DFT results

compound	symmetry	system	functional	result	measured
Pt2Pd3Cu	P4/mmm, No. 123	+0.8% axial strain in the [100] direction	EAM (force field)	V/N 14 Å³/atom	-
Au6Pd2Sn3Sb	Pmm2, No. 25	-	MACE-MPA-0 (machine-learned potential)	ΔEf 0.0 eV/atom	-
TiCoAl2	P4/mmm, No. 123	-	MACE-MPA-0 (machine-learned potential)	polycrystalline shear modulus in the Voigt-Reuss-Hill approximation 82.93 GPa; Hill-averaged Young's modulus 209.9 GPa; elastic stiffness c11 223.9 GPa; elastic stiffness c12 103.3 GPa; elastic stiffness c13 120.3 GPa; elastic stiffness c33 207.0 GPa	-
Sr2RhCdN	P4/mmm, No. 123	-2% axial strain in the [001] direction	HSE	computed Eg 0.0 eV	-
W6NiGa	Pm-3	-	PBEsol+SOC	mean density of states in a window of roughly ±0.2 eV centred on EF 0.616 states/eV per atom	-
Ag2CuPO4	P1, No. 1	-0.8% axial strain in the [001] direction	SevenNet-l3i5 (machine-learned potential)	V/N 13 Å³/atom	-
SiC	P3m1, No. 156	under biaxial strain of -1% in the (11-20) plane	HSE	electron band mass 0.35 m_0	unstrained SiC (alpha, wurtzite, P63mc): electron mass 0.6 m_e (300 K)
CSe2	P4_2/mnm, No. 136	at p = 1 GPa	B1WC	computed smallest direct gap 2.974 eV	-